Calculated properties

| formula | case | theory | remark | A_iso(⁷⁵As) [MHz] | axial component T of the As-75 hyperfine tensor (A∥ = a_iso + 2T) [MHz] |
|---|---|---|---|---|---|
| ZB GaAs | vacant As site paired with Si on the As site, charge -1, spin 1/2, about C1 symmetry, nucleus: As with 4 Ga at 2.45 to 2.49 Å, 2.49 Å from the atom with the most spin | HSE06 | this charge is never the stable one; the isotropic part lacks core polarization; in a test radical the isotropic part was over 25% off the all-electron value | 128 | 16.8 |